## CaFeSn(PO₄)₃ [R3c]
r2SCAN+U results
distance to the next valence band of its spin: 0.02 eV